1. barium zirconium titanium oxide (Ba2ZrTiO6) (space group Pmm2, No. 25): rigid-ion Morse (force field) energy relative to the P4/mmm structure 0.00 meV/atom
2. Sr2HfTiO6 (space group I4/m): r2SCAN (remark: doubtful: it includes the strain energy of another functional's geometry) energy relative to the P4/mmm structure -21.30 meV/atom
3. intermetallic NiPd (space group Pm-3m, No. 221): WC (remark: doubtful: it includes the strain energy of another functional's geometry) energy relative to the P4/mmm structure 47.00 meV/atom
4. lithium indium oxide (LiInO2) (space group P4/mmm, No. 123), relaxed from P4mm: TPSS (remark: doubtful: it includes the strain energy of another functional's geometry) energy relative to the P4/mmm structure -0.20 meV/atom
5. lead zirconium titanium oxide (Pb2ZrTiO6) (space group P4mm, No. 99): PBE energy relative to the P4/mmm structure -49.32 meV/atom
6. bismuth antimonide (BiSb) (space group R3m, No. 160): WC (remark: doubtful: it includes the strain energy of another functional's geometry) energy relative to the P4/mmm structure -41.50 meV/atom
7. cerium zirconium oxide (Ce3ZrO8) (space group P4/mmm, No. 123), relaxed from P-4m2: PBE+U energy relative to the P4/mmm structure 0.00 meV/atom
8. InAs (space group Cmcm): SCAN (remark: doubtful: it includes the strain energy of another functional's geometry) energy relative to the P4/mmm structure -216.5 meV/atom
9. intermetallic CuIn (space group R-3m, No. 166): LDA (remark: doubtful: it includes the strain energy of another functional's geometry) energy relative to the P4/mmm structure 45.53 meV/atom
10. lead zirconium tin oxide (Pb2ZrSnO6) (space group R3m, No. 160): PBE (remark: doubtful: it includes the strain energy of another functional's geometry) energy relative to the P4/mmm structure -44.51 meV/atom
11. barium zirconium hafnium oxide (Ba2ZrHfO6) (space group P4/mmm, No. 123), optimization started from an orthorhombic Pmmm cell: SCAN energy relative to the P4/mmm structure 0.00 meV/atom
12. AgScSe2 (space group I41/amd): LDA (remark: doubtful: it includes the strain energy of another functional's geometry) energy relative to the P4/mmm structure -36.55 meV/atom
13. L10 NiFe (space group P4/mmm), started as Cmmm: WC (remark: doubtful: it includes the strain energy of another functional's geometry) energy relative to the P4/mmm structure 0.54 meV/atom
14. strontium zirconium niobium oxide (Sr2ZrNbO6) (space group P4/mmm, No. 123), relaxed from P4mm: MACE-MPA-0 (machine-learned potential) energy relative to the P4/mmm structure 0.00 meV/atom
15. barium strontium titanium oxide (BaSrTi2O6) (space group Fm-3m, No. 225): MACE-MPA-0 (machine-learned potential) energy relative to the P4/mmm structure 6.68 meV/atom
16. strontium zirconium titanium oxide (Sr2ZrTiO6) (space group I4/m, No. 87): LAK (remark: doubtful: it includes the strain energy of another functional's geometry) energy relative to the P4/mmm structure -32.77 meV/atom
17. intermetallic SmLa (space group R-3m, No. 166): PBE (remark: doubtful: it includes the strain energy of another functional's geometry) energy relative to the P4/mmm structure -23.73 meV/atom
18. intermetallic NiCu (space group Pm-3m, No. 221): EAM (force field) energy relative to the P4/mmm structure 88.22 meV/atom
19. intermetallic PtMn (space group R-3m, No. 166): SevenNet-l3i5 (machine-learned potential) (remark: not the ground state; doubtful: it relaxed to a cell whose proportions differ from the given one's by over 8%) energy relative to the P4/mmm structure 396.0 meV/atom
20. hafnium zirconium oxide (HfZrO4) (space group Cmmm, No. 65): MACE-MPA-0 (machine-learned potential) energy relative to the P4/mmm structure -40.31 meV/atom
21. sodium bismuth sulfide (NaBiS2) (space group Fdd2, No. 43): PBE (remark: doubtful: it includes the strain energy of another functional's geometry) energy relative to the P4/mmm structure -76.36 meV/atom
22. strontium tin titanium oxide (Sr2SnTiO6) (space group P4/mmm, No. 123), relaxed from P4mm: r2SCAN energy relative to the P4/mmm structure 0.07 meV/atom